Computed values

r2SCAN meta-GGA gives the C_O substitutional defect near the amorphous SiO$_{2}$–amorphous InGaZnO$_{4}$ interface, model 2 (at a depth of 3.4 Å in amorphous InGaZnO$_{4}$ from interface 2) (remark: one site in one model; a metastable level in HSE06; the glass itself may hold the carrier; includes a wider rearrangement of the stack; the same calculation in HSE06 missed its lab check) an E$_{t}$ − E$_{v}$ (+3/+2), a-InGaZnO$_{4}$ of 1.15 eV and an E$_{t}$ − E$_{v}$ (0/-1), a-InGaZnO$_{4}$ of 1.44 eV. TASK predicts that N on O's site with added F near the interface of amorphous Al2O3 on amorphous InGaZnO4 (6.5 Å into the amorphous InGaZnO4 from interface 1) (remark: one site in one model; includes a wider rearrangement of the stack; its depth differs with its charge; the same calculation in HSE06 missed its lab check) has an E$_{t}$ − E$_{v}$ (+2/-2), a-InGaZnO$_{4}$ of 1.42 eV and an E$_{t}$ − E$_{v}$ (+1/-2), a-InGaZnO$_{4}$ of 1.27 eV.